Simulation summary

mBEEF gives Zr₃Pd [No. 223] a formation energy from the elements of -0.38 eV per atom.

PET-MAD-S 1.6 (machine-learned potential) predicts that ordered NaLiCdSe₁.₅S₀.₅ [No. 5] has a wavenumber of the lowest-lying optical phonon at the Brillouin zone centre (negative if imaginary) of -53.80 1/cm.

DD-r2SCANH gives Li₃InAl₂S₆ [No. 82] (with the lattice vectors of Li₃InAl₂Se₆) a computed electronic band gap of 4.75 eV.

TM predicts that CsAgSn₂O₃ [No. 5] has an electron effective mass m* of 0.66 m₀.